Calculated properties

Si vacancy near the Si4O5N2/Si(001) interface, site with 4 bonded Si neighbours, 8.9 Å into Si from interface 2
functional: DFT-HSE06
remark: one site in one model; one charge is only metastable; a nearby site is lower; a lower state of another sort isn't counted; this method missed its lab check
vertical level above valence band of Si (charge +2 to +1): 0.01 eV
relaxation energy after the vertical transition (charge +2 to +1): 0.08 eV
vertical level above valence band of Si (charge +1 to +2): -0.18 eV
relaxation energy after the vertical transition (charge +1 to +2): 0.12 eV
mass-weighted displacement ΔQ between the charge states (+2/+1): 2.3 amu^½ Å

a-SiO2 (4.1 OH/nm²), dicobalt hexacarbonyl tert-butylacetylene adsorbed, supercell area 1.45 nm², p_gas = 10 Pa
functional: transition-state theory on rev-vdW-DF2//r2SCAN+rVV10
remark: not checked against measurements; one patch of a glass that a learned potential made; the slab has a lower form
log10 of the equilibrium fractional coverage by the intact molecule, ignoring reactions (250 °C): -7.9

aqueous acid attack by H3O⁺ on cluster-modeled SiCN (Si(NH2)3-N(CH3)SiH3) with hydrolytic Si-N bond rupture, with 3 extra explicit water molecules and 1 M etchant, via an associative route
functional: r2SCAN-D4/SMD//B3LYP-D4
remark: this method missed its lab check
Gibbs energy of the seventh transition state relative to the separated reactants (Si-N breaks, 25 °C): -61.4 kJ/mol
Gibbs energy of the product complex relative to the separated reactants (25 °C): -148.2 kJ/mol

Si(100)-(2×1) with the dangling bond of every dimer atom saturated by one H, surface Si atom (bonded to 3 Si, and to Co of the adsorbate; 0.2 Å below the adsorbate-free surface's top heavy atom; one of 2 alike) beside the adsorbed product of the step Si-H* + CoCp2 → Si-Co(C5H5)* + CpH, surface coverage 0.85 nm⁻²
functional: r2SCAN ΔSCF on r2SCAN+rVV10 geometries
remark: its lab check passed, but had no case like this; the product may have lower forms
core-level Si 2p3/2 binding energy (from the vacuum level of the adsorbate-free surface, calibrated to one measured line): 103.64 eV
core-level Si 2p3/2 binding-energy shift (relative to the substrate's own line): -0.21 eV
initial-state part of the Si 2p3/2 shift (relative to the substrate's own line): -0.06 eV
final-state (screening) part of the Si 2p3/2 shift (relative to the substrate's own line): -0.15 eV

adsorbate-free Rh (111) facet, intact adsorbed OH, surface coverage 1.01 nm⁻²
functional: r2SCAN on r2SCAN+rVV10 geometries
work function with the adsorbate: 4.70 eV

gas-phase dissociation Li(OAc)⁺ → Li + OAc⁺ (rearranged)
functional: ωB97M-V//ωB97X-D3(BJ)
remark: not checked against measurements
dissociation energy at 0 K: 3.76 eV

aqueous acid attack by H3O⁺ on cluster-modeled GeO2 (Ge(OH)2F-OGe(OH)3) with hydrolytic Ge-O bond rupture, with 3 extra explicit water molecules and 1 M etchant, via an associative route
functional: ωB97M-V/SMD//B3LYP-D4
remark: this method missed its lab check; in ωB97M-V/SMD it lies below a neighboring minimum, so is no barrier from that side; probably too high, as the hydronium must stay beside the bond
Gibbs energy of the third transition state relative to the separated reactants (H transfer, 25 °C): 37.3 kJ/mol

Cu(111) + 1.1 I nm⁻² (terrace), etch step *CuI + *I → CuI2(g) (the Cu is an adatom, and takes I from the terrace), 0.88 nm² surface cell
functional: rev-vdW-DF2//r2SCAN+rVV10
remark: not checked against measurements
reaction energy (to the adsorbed products, before desorption): -0.16 eV

a-In-Zn-O (cation ratio In:Zn = 5:1), O atom (bonded to 3 In and 1 Zn; 3.06 Å from the defect) at interstitial H (charge -1; as a hydroxyl; nearest metals Zn at 2.4 Å, Zn at 2.5 Å, In at 2.7 Å, In at 2.7 Å and In at 3.5 Å)
functional: HSE06 on r2SCAN geometries
remark: such values missed their lab check; a learned potential made the glass; it may ionize in a larger cell; metals trap two of the electrons, and in HSE06 such forms are almost never as stable as charge +1; includes a lasting rearrangement of the glass; the sign means little, as η is near 1
quadrupole coupling C_Q of ¹⁷O: -3.30 MHz

the aqueous cleavage of the Si-O bond of SiH2(OSiH3)-OSiH3 (a cluster model of hydrogen silsesquioxane) by HF with H3O⁺, 3 further explicit waters, etchant at 1 mol/L, its parts already together, associative path
functional: ωB97M-V/C-PCM//B3LYP-D4
remark: this method missed its lab check; the change with temperature is unreliable
log10 of the Eyring rate per bond in s⁻¹ (80 °C, 1 mol/L of preassociated etchant): 0.1

Al in Fm-3m, No. 225, exchange of a solute W atom with a neighboring Al vacancy, jump vector (0, 0.5, 0.5) in fractional coordinates, jump length 2.83 Å
functional: DFT-PBEsol
remark: not checked against measurements
energy barrier: 2.15 eV

aqueous conversion of [TiO(C2H2O4)(H2O)4]²⁺ (distorted octahedral, singlet, ligand bound by 1 carboxyl O, protonated at carboxyl O ×2) to [Ti(C2HO4)(OH)(H2O)3]²⁺ (octahedral, singlet, ligand bound by 2 carboxyl O, protonated at carboxyl O), balanced by liquid water; ligand, in any protonation state: oxalate
functional: PBE0-D3(BJ)/SMD//B3LYP-D4 with no outer waters
remark: not checked against measurements
standard Gibbs energy change at 25 °C: 4.0 kJ/mol

cyclo[C(CHCH2)CHCHCHCH]* + O* → cyclo[C(CHCH)CHCHCHCH]* + OH* on Mo(110)
functional: r2SCAN+rVV10//rev-vdW-DF2
remark: not checked against measurements
reaction energy (each species adsorbed separately): 0.72 eV

HfZrO4 in Cmmm, No. 65, Br-for-O substitution (Br_O), site 4g, first coordination shell of 1 Hf and 2 Zr, d_avg = 2.10 Å
functional: DD-RSH-CAM
distance from the Br atom to its nearest neighbour, Hf (charge +1): 2.49 Å
displacement of the Br atom from the lattice site (charge +1): 0.45 Å
distance from the Br atom to its nearest neighbour, Hf (charge 0): 2.49 Å
displacement of the Br atom from the lattice site (charge 0): 0.39 Å
distance from the Br atom to its nearest neighbour, Hf (charge -1): 2.49 Å
displacement of the Br atom from the lattice site (charge -1): 0.32 Å

isolated Ir adatom at an Ni-alloyed A-type step edge on Ir(111) (Ni in alternate edge sites)
functional: transition-state theory on PBEsol
remark: the same calculation in r2SCAN+rVV10 missed its lab check on barriers; the adatom is metastable, as it's lower once it enters or rearranges the surface; the added element's arrangement is assumed
rate per path of hopping along the step's foot (25 °C): 2.1e-12 s⁻¹
rate per path of hopping along the step's foot (100 °C): 1.6e-07 s⁻¹
rate per path of hopping along the step's foot (250 °C): 0.058 s⁻¹
rate per path of hopping along the step's foot (400 °C): 71 s⁻¹

slab model of the tetragonal HfO2 (001) surface (P42/nmc, free-standing, 6 cation layers), indices w.r.t. 3.6×3.6×5.2 Å cell, O swapped for 2 Cl on both sides, 1× per side per 25 Å²
functional: PBEsol on r2SCAN+rVV10 geometries
remark: not checked against measurements; the film left that phase as it relaxed, and what it became depends on the search
excess energy per surface area (mean of both faces, relative to the crystal and free HCl and H2O at 0 K): 0.661 J/m²
energy relative to the bulk monoclinic (P21/c) phase and free HCl and H2O at 0 K: 309.7 meV per cation
energy change from the bare film (per O replaced by 2 Cl, taking up HCl and giving off H2O, negative if favorable): -1.242 eV
magnitude of the difference between its faces' vacuum levels: 0.99 eV

a 5-layer stack of MoS2 in AbA CaC AbA CaC AcA stacking, sites lettered from the bottom, anions in capitals
functional: DFT (LDA)
remark: not checked against measurements; the LDA lacks long-range dispersion
interlayer binding energy (per interface): 12.65 meV/Å²

polar orthorhombic (Pca21) ZrO2 with Ce on 6.25% of the cation sites, stress-free, one quasi-random Zr30Ce2O64 cell, uniform polarization reversal with oxygen crossing the cation planes, through Pbcm
functional: DFT-r2SCAN
remark: not checked against measurements
switching barrier: 142.1 meV per formula unit
energy of the reversed state relative to the start, with the dopants left in place: -0.1 meV per formula unit
spontaneous polarization (half the charge switched along c): 69.7 μC/cm²

amorphous indium gallium oxide (3:1 In:Ga) with one O replaced by F, n-type limit (E_F at the CBM), chemical potentials set by ½F2 and ½O2, original first shell of the O site: Ga at 1.91 Å, In at 2.20, 2.21 and 2.33 Å
functional: HSE06 (relaxed in HSE06)
remark: a learned potential made the glass; not checked against measurements; one site in one model
formation energy (charge +1): -0.79 eV
formation energy (charge -1): 0.62 eV

reaction Al(CH3CH(CH2)CH3)(CH3)* → Al(CH3CH(CH2)CH3)* + CH3* on Al-terminated γ-TiAl(110)
functional: RPBE//rev-vdW-DF2
remark: this method puts whole depositions too far uphill
reaction energy (each species adsorbed separately): -0.20 eV

a-AlOF, ligand transfer F* + Hacac → acac* + HF, which hands acac to a top Al atom (originally bonded to 4 F and 2 O), 1.39 nm² surface cell
functional: HSE06-D3(BJ)//r2SCAN+rVV10
remark: not checked against measurements; one site of one small amorphous model; other bonds change too; the product has a lower form; the starting site has a lower form
reaction energy (from the separated reactants to the separated products): 0.14 eV

amorphous In-Ga-Zn oxide (In:Ga:Zn = 5:1:3), O atom (of a hydroxyl; neighbours Ga at 1.90 Å (which has 4 O), Zn at 1.99 Å (4 O); H at 0.966 Å; 0.97 Å from the defect) at interstitial H (charge +1; as a hydroxyl; nearest metals Ga at 2.4 Å, Zn at 2.5 Å, Zn at 2.6 Å, Zn at 3.1 Å and Ga at 3.2 Å)
functional: DFT-r2SCAN
remark: not checked against measurements; a learned potential made the glass; includes a lasting rearrangement of the glass; without the cell's charged background, about 0.2 eV higher per unit of positive charge; with the core hole its sign may differ
initial-state O 1s binding-energy shift (relative to its element's mean in the defect-free film): 0.91 eV
initial-state O 1s binding-energy shift (relative to the same atom without the defect): 0.91 eV

borophosphosilicate glass with three B and two P to 14 Si (modelled as Si28B6P4O75), reaction Si-O + NH3 → Si-NH2 + H-O of one molecule with one Si-O bond, at one 1.61 Å bond picked as typical, with the attacked Si bonded to 4 O, and the leaving O to 2 Si at an angle of 150° to the bond
functional: PBE0-D3(BJ) on r2SCAN+rVV10 geometries
remark: barely checked against measurements; the glass is a bond-switching model; probably about 0.2 eV too low, to judge by coupled cluster on molecules
transition-state energy (relative to the free gas and the empty glass): 1.83 eV

gas-phase reaction SiEtF3 → SiEtF2 + F
functional: a collision-limit estimate on r2SCAN-D4//PBE0-D3(BJ)
remark: not checked against measurements
log10 of an upper bound on the high-pressure rate constant in s⁻¹ (200 °C): -56.0
log10 of an upper bound on the high-pressure rate constant in s⁻¹ (300 °C): -43.1
log10 of an upper bound on the high-pressure rate constant in s⁻¹ (400 °C): -34.1